formula  symmetry  case  theory  remark  result
WMo2S5Te  Cm  sheet, 1 layer  rVV10  doubtful  reciprocal of the direction-averaged inverse hole effective mass 3.757 mₑ
ZrTeS4  No. 12  -  rVV10  -  reciprocal of the direction-averaged inverse hole effective mass 0.232 mₑ; Hill-averaged shear modulus G_H 22.60 GPa; Young's modulus (Voigt–Reuss–Hill average) 56.07 GPa; Poisson's ratio (Hill) 0.241
SnBiSbTe4  P2/m  sheet, 1 layer  SG4  doubtful  reciprocal of the direction-averaged inverse hole effective mass 0.389 mₑ
Cs3K2RbS6  Imm2  -  optB88-vdW  doubtful  reciprocal of the direction-averaged inverse hole effective mass 2.446 mₑ
Sr2OPo  P4/nmm  -  mTASK  -  reciprocal of the direction-averaged inverse hole effective mass 0.819 mₑ
CoAsO4  No. 12  two-dimensional structure, 1 ML  HSE06+D3  doubtful  reciprocal of the direction-averaged inverse hole effective mass 2.225 mₑ
Cd3Zn2SeTe4  No. 160  -  LDA  doubtful: the gap is so narrow that the bands may be inverted  reciprocal of the direction-averaged inverse hole effective mass 0.095 mₑ
SrTeO4  No. 13  -  PBEsol+D3(BJ)  -  reciprocal of the direction-averaged inverse hole effective mass 2.351 mₑ
KLi2LaI6  No. 146  -  PBEsol  doubtful  reciprocal of the direction-averaged inverse hole effective mass 1.021 mₑ
Te3SeO8  No. 6  -  r²SCAN+D3(BJ)  -  reciprocal of the direction-averaged inverse hole effective mass 1.452 mₑ; median ħω of optical transitions 6.798 eV
CdBiS2Cl  No. 12  -  LDA  -  reciprocal of the direction-averaged inverse hole effective mass 0.915 mₑ
Cs2MnBr6  Fm-3m  -  PBEsol  doubtful  reciprocal of the direction-averaged inverse hole effective mass 1.222 mₑ
AgHS  Aem2  sheet, 1 layer  rVV10  -  reciprocal of the direction-averaged inverse hole effective mass 0.463 mₑ
LiScI4  No. 12  two-dimensional structure, 4 ML  r²SCAN+D3(BJ)  doubtful  reciprocal of the direction-averaged inverse hole effective mass 0.706 mₑ
YBr3  No. 148  two-dimensional structure, 1 ML  HSE06+D3(BJ)  doubtful  reciprocal of the direction-averaged inverse hole effective mass 1.347 mₑ
Ba3Mg5ZnSb6  No. 157  -  r2SCAN  -  reciprocal of the direction-averaged inverse hole effective mass 0.245 mₑ; mixing energy relative to BaZn2Sb2 and BaMg2Sb2 in the P-3m1 structure 4.899 meV atom⁻¹